Task: estimate the r2SCAN and r2SCAN+rVV10 result for Ba2Ca2P2O (I4/mmm).
Answer: high-frequency dielectric constant ε∞ 7.13, ionic dielectric constant 14.7, n 2.67, birefringence 0.258, optical reflectivity at photon energies below Eg 0.207 and high-frequency polarizability α∞ 28.5 Å³ per formula unit